[r²SCAN] Ba10Ag4Au (space group R-3m, #166): site-projected magnetic moment of Au = 0.05 μB
[r²SCAN] Ca2AgZn3 (space group Fmmm): bulk resistivity times mean free path along the axis where the product is largest = 16.3 ×10⁻¹⁶ Ω m²
[r2SCAN+rVV10] Ba2SeS (space group I41/amd, #141): modulus of rigidity = 25.0 GPa, Young's modulus = 62.9 GPa, Poisson's coefficient ν = 0.26, ρ = 4.66 g/cc, bulk modulus −V(∂P/∂V) = 43.5 GPa, elastic anisotropy (universal index) = 1.1
[r2SCAN shifted to the HSE06 gap] Ba2TiO4 (dibarium titanate) (space group I4/mmm, #139): refractive index in the long-wavelength limit = 2.11, high-frequency dielectric constant = 4.46, n(589 nm) = 2.18, long-wavelength birefringence = 0.054, refractive-index anisotropy at 589 nm = 0.057, constringence = 23; vs expt.: Ba2TiO4 (P21/c): refractive index 1.891 (at 589 nm, least principal value)
[r²SCAN] V11Rh (space group Immm): enthalpy of formation = -0.1 eV per atom
[r²SCAN] Y6Si2Se3S (space group C2/m, #12): absorption cross section per unit volume of a small sphere in water from 400 to 700 nm = 18 μm²/μm³, absorption cross section per unit volume of a small sphere in water from 700 to 1350 nm = 13 μm²/μm³
[r²SCAN] CuZn3Al12 (space group P4/mmm, #123): enthalpy of formation = 0.0 eV per atom
[HSE06] C36H30I2P2Pd (space group P-1, #2): theoretical smallest direct gap = 2.93 eV, theoretical SOC-corrected band gap = 2.71 eV, theoretical minimum direct band gap with spin-orbit coupling = 2.74 eV